normal Al–O bond near the Al₂SiO₅/GaN interface on the (0001) face, 1.4 Å into the amorphous Al2SiO5 from interface 1, the Ga face, (0001), of GaN against Al2SiO5, total charge 0, reaction: among the atoms of Al-O + HF, a step that breaks O-H, O-Al, O-Al, Al-F, Al-O and Al-F and forms O-H, Al-O, Al-F and Al-O by HSE (remark: one path at one site in one model; a more direct path may be much lower; an end point may not be fully relaxed; more than one step, with one saddle converged; not checked against measurements) => transition-state energy relative to the isolated neutral site and gas-phase HF 1.58 eV
cluster of 4 Cu atoms on the bare GaAs(110) surface, most stable structure located, not reacted with the substrate by r²SCAN+rVV10 (remark: this method missed its lab check; an atom lies within the surface; includes a change of depth between the clusters; rests on an intact structure that is metastable against reacting with the surface) => energy required to break up into separate 2- and 2-atom clusters on the surface 0.46 eV
a-InGaZnO (In:Ga:Zn = 3:2:1), In atom (bonded to 5 O and 1 H; to 6 O without the defect; 2.30 Å from the defect) at an O vacancy holding one H (charge +1; as H on metal; the missing O was bonded to 2 In and 1 Ga; nearest metals Ga at 1.8 Å, In at 2.2 Å, In at 2.3 Å, In at 3.6 Å and Ga at 3.7 Å) by r²SCAN (remark: not checked against measurements; a learned potential made the glass; without the cell's charged background, about 0.2 eV higher per unit of positive charge; with the core hole its sign may differ) => initial-state In 1s core-level binding energy shift relative to the In average in the defect-free film 0.07 eV, initial-state In 1s core-level binding energy shift relative to the same atom in the defect-free structure 0.56 eV
(111)-oriented silicon with its outermost atoms capped 1:1 by OH, O atom (in Cl2MoO2; bonded to Mo; accepting an H bond from O) of reacted MoO2Cl2 (split into Cl2MoO (on O) and O (on Si)), coverage 0.87 × 10¹⁴ cm⁻² by HSE06 ΔSCF on r²SCAN+rVV10 geometries (remark: its lab check passed, but had no case like this; an idealized termination; other products may be lower; less sure, as electrons probably drifted into a level that the hole pulls down) => O 1s BE (vs. E_vac of the adsorbate-free surface, one-point calibration to experiment) 535.13 eV